Task: estimate the optB88-vdW//r2SCAN+rVV10 result for the reaction Zr(NMe2)4 → Zr(NMe2)3* + NMe2* (Zr(NMe2)4 = tetrakis(dimethylamido)zirconium) on Ru (0001), bare (in-plane cell area 1.01 nm²) (remark: not checked against measurements).
Answer: reaction energy from the separated reactants to the adsorbed products -3.34 eV

Task: estimate the r2SCAN+rVV10//rev-vdW-DF2 result for CH3CCHC(CH3)O* dissociation to CH3CCHC(CH2)O* + H* at the (110) surface of molybdenum (remark: not checked against measurements).
Answer: reaction energy at infinite separation of the adsorbed species -0.67 eV